First-principles data

crystal & case & theory & remark & core-level Si 2p binding-energy shift (relative to the mean line inside the Si) [eV] \\
\hline
SiO2 on Si(001) & Si atom (bonded to 1 H at 1.49 Å and 3 Si at 2.34 to 2.39 Å; 0.9 Å into the Si from the interface) in a stack & HSE06 ΔSCF & atoms' shifts narrowly missed their lab check; one small model of the interface; the frozen core made Si's shifts 12% too large in test molecules & 0.36 \\